TiLiRbF6 (P312, #149) by GW (G0W0@PBEsol) => calculated smallest direct gap 9.611 eV
HfSSe (P3m1), -2.4% biaxial strain in the (0001) plane by HSE06+D3(BJ) => calculated smallest direct gap 1.619 eV, energy relative to the unstrained cell 14.81 meV/atom, mean in-plane stress, positive in tension -4.498 GPa
TiTeHBr (R3m, #160) by HSE06+D3(BJ) => calculated smallest direct gap 2.122 eV, hole mass (harmonic mean over directions) 0.738 m_e
Sn2Ge3SiN8 (R3m), +1.5% uniaxial strain along [0001], other dimensions held by r²SCANh => calculated smallest direct gap 2.494 eV